Sr5Bi3O in Fmmm, neutral Sr-on-Bi antisite (site 1 of 3), 36-atom cell by PBEsol (remark: doubtful: the average over energy may be far from the value at the Fermi level itself, and can even change the other way) → density of states N(E) averaged over approximately EF ± 0.4 eV 0.283 states/eV per atom
CsLiSeO4 in F-43m by r²SCAN+D3(BJ)-ATM (remark: doubtful) → harmonic average of the effective mass of holes over crystal directions 2.756 m_0
Hf2ZrS3Se3 in P31m, two-dimensional (2D) nanosheet, 1 layer by r2SCAN (remark: doubtful) → valence band maximum below the vacuum level 6.2 eV
Mg3HfTi2N6 in C2/m, Si substituting for N (site 2 of 2), 1 in 18 by r2SCAN → cell parameter a 5.400 Å, cell length b 9.415 Å, c 5.432 Å, average nearest-neighbor distance at the 6-coordinate dopant site 2.425 Å, relative variation of the volume per atom 5.668 %
PbSnO3 in P4mm by PBEsol (remark: doubtful) → c 4.134 Å
InGa2BAs4 in R3m, (11-20) surface, 7.8 Å film by HSE06 → calculated minimum direct energy gap 1.614 eV
TiCoNi2Si2(001) surface in P2_1/m, 13.9 Å film by HSE06 → work function Φ 4.5 eV
Ca2GeS4 in P2_1, Se-on-S substitution (SeS) (site 3 of 4), 1 in 16 by BEEF-vdW (remark: doubtful: it includes the strain energy of another functional's geometry) → ΔE_sub 0.4 eV
La2AuZn4Al3 in P-4m2 by PBEsol → density of states N(E) averaged over approximately EF ± 0.4 eV 0.498 states/eV per atom
Au5CuBi4(110) surface in I4, 6.1 Å film by PBEsol → mean nearest-neighbour distance 2.684 Å, vertical distance between the film's topmost and bottommost nuclei 3.991 Å, shortest interatomic contact 2.559 Å
Ir4Co(10-11) surface in R-3m, 9.3 Å film by PBEsol → work function Φ 5.3 eV
ordered ZnS0.25Te0.75 in I-42m by PET-MAD-S 1.6 (machine-learned potential) → E_f -0.7 eV atom⁻¹
Pd3Tl2S2 in R-3m by PBEsol → stiffness matrix element C33 111.8 GPa, stiffness matrix element C44 19.77 GPa, Poisson's ratio νH in the Hill approximation 0.374, isotropic aggregate VP 3.152 km/s, S-wave velocity of the polycrystalline material 1.414 km/s, θD^el 176.7 K
Ni6Co2CuIn6 in R-3 by SOGGA11 (remark: doubtful: it includes the strain energy of another functional's geometry) → mixing energy relative to Ni2CuIn2 and Ni2CoIn2 in the P-3m1 structure -1.952 meV atom⁻¹
ZrNi6Pt2 in Immm by N12 (remark: doubtful: it includes the strain energy of another functional's geometry) → E_f -0.3 eV atom⁻¹
ordered In0.2Al0.2Ga0.6Sb in Cm by evGW0@r²SCAN → photon energy at which the absorption coefficient reaches 10 μm⁻¹ 2.124 eV, optical reflectivity at a wavelength of 589 nm 39.31 %, RI at 589 nm 4.314, RI at 193 nm 1.003, imaginary refractive index (193 nm) 2.606